Calculated properties

HSE predicts that hexagonal La2PtAs2 in P63/mmc, no. 194 has a calculated VBM–CBM gap of 0.0 eV.